r2SCAN meta-GGA gives orthorhombic RbY(TeO3)2 in Pnma a me* along b of 1.1 m₀, an effective electron mass in the a direction of 1.8 m₀ and an electron effective mass along c of 3.6 m₀.